crystal & space group & system & functional & remark & result \\
\hline
SrIr2B2 & Fddd & neutral B vacancy, 30-atom cell, from the pure elements & GAM & doubtful: it includes the strain energy of another functional's geometry & formation energy 1.8 eV \\
InSnSb & P3m1 & Ga substituting for Sn, 16.7% Ga & DFT (LDA) & - & density of states within about 0.4 eV of the Fermi level 0.399 states/eV per atom \\